- ZnPbSSe (space group #160), at the lattice parameters of PbCdSSe: DFT-PBE mean distance to the closest neighbouring atom 2.576 angstrom, average distance from the Zn site to its 4 nearest neighbors 2.546 angstrom